Calculated properties

clean (0001) facet of Ru, reaction [C4H9S]* + AlEt3 → Et* + [C4H9S]AlEt2 (AlEt3 = triethylaluminium) at a full inhibitor layer of butanethiol (bound by BuSH → C4H9S* + ½ H2; 5.7 per nm²), less one molecule per cell,, 1.57 nm² cell, gas at 10 Pa | transition-state theory on optB88-vdW//r²SCAN+rVV10 (remark: not checked against measurements; with estimated vibrations) | Arrhenius activation energy of desorption of the gaseous product (250 °C) 0.92 eV | log10 of the rate constant of desorption of the gaseous product in s⁻¹ (250 °C) 11.4
SiOCH, modeled as methylated amorphous SiO₂ with 2.8 Si-CH₃ and 1.4 OH per nm², reaction C2H3O2* + HCl → AcOH + Cl* at a full inhibitor layer of acetic acid (bound by AcOH + OH* → C2H3O2* + H2O; 0.7 per nm²), 1.45 nm² cell | HSE06-D3(BJ)//r²SCAN+rVV10 (remark: r2SCAN+rVV10 missed its lab check on layers' densities and losses; a higher saddle may lie on the way; one patch of a glass that a learned potential made; the saddle covers only part of the step; the slab may have a lower form) | activation barrier (from the adsorbed state) 0.67 eV | transition-state energy (relative to the separated reactants) 0.29 eV
non-crystalline HfO₂ with 6.7 surface OH groups per square nanometer, reaction [C7H17NO2Si]H* + Hf(NMe2)4 → [C7H17NO2Si]Hf(NMe2)3* + HNMe2 (Hf(NMe2)4 = tetrakis(dimethylamido)hafnium) at a full inhibitor layer of (3-aminopropyl)triethoxysilane (bound by APTES + H* → SiC7H18NO2* + C2H6O; 1.7 per nm²), less one molecule per cell,, 1.19 nm² cell | r²SCAN+rVV10 (remark: one patch of a glass that a learned potential made; the reference layer relaxed to a lower form) | Bader charge of the reacting H atom at the transition state 0.47 e | Bader charge of the reacting Hf atom at the transition state 2.40 e
pristine TiN(100), reaction Ru(cymene)(chd) → Ru(cymene)* + chd* (Ru(cymene)(chd) = (1,3-cyclohexadiene)(p-cymene)ruthenium) at a full inhibitor layer of bis(dimethylamino)dimethylsilane (bound by SiMe2(NMe2)2 → SiC4H12N* + C2H6N*; 1.1 per nm²), less one molecule per cell,, 1.78 nm² cell | r²SCAN+rVV10 | Bader charge of the reacting Ti atom at the transition state 1.82 e | Bader charge of the reacting N atom at the transition state -1.66 e | Bader charge of the reacting Ru atom at the transition state -0.07 e
clean (110) facet of W, reaction [C3H5O]* + MoCl5 → Cl* + [C3H5O]MoCl4 at a full inhibitor layer of acetone (bound by acetone → C3H5O* + ½ H2; 4.7 per nm²), 1.48 nm² cell, gas at 10 Pa | transition-state theory on rev-vdW-DF2//r²SCAN+rVV10 (remark: not checked against measurements; each molecule is taken to wait as the bound ion; with estimated vibrations) | Arrhenius activation energy of desorption of the gaseous product (400 °C) 1.34 eV | log10 of the rate constant of desorption of the gaseous product in s⁻¹ (400 °C) 10.2
clean (111) facet of Cu, reaction HfCp(NMe2)3 → Hf(C5H5)(NMe2)2* + NMe2* (HfCp(NMe2)3 = (cyclopentadienyl)tris(dimethylamido)hafnium) at a full inhibitor layer of butyltrihydroxysilane (bound by Si(nBu)(OH)3 → SiC4H11O3* + ½ H2; 5.4 per nm²), less one molecule per cell,, 1.48 nm² cell, gas at 10 Pa | transition-state theory on r²SCAN+rVV10 (remark: not checked against measurements; a surface atom is drawn up, over an unknown barrier; from a constrained structure, not a true saddle; the final products' energy is unknown; the inhibitors move aside, over an unknown barrier; the reference layer relaxed to a lower form; with estimated vibrations) | log10 of the net rate per site in s⁻¹, ignoring competing reactions (150 °C) -51.9 | log10 of the net rate per site in s⁻¹, ignoring competing reactions (250 °C) -43.0 | log10 of the net rate per site in s⁻¹, ignoring competing reactions (350 °C) -37.0